formula, space group, method, result
V12GaSn3, Pmmm, DFT-r2SCAN, magnetic moment 0.00 Bohr magnetons per atom
Y3Rh2Ir7, "R-3m, rhombohedral", DFT-r2SCAN, bare plasma frequency ω_pl 3.32 eV; RMS Fermi velocity 2.86 ×10⁵ m/s; ρλ 13.9 ×10⁻¹⁶ Ω m²; lowest Drude plasma frequency 3.27 eV; largest principal value of ω_p 3.34 eV; product of bulk resistivity and mean free path (ρ_0λ) along the optimal axis 13.8 ×10⁻¹⁶ Ω m²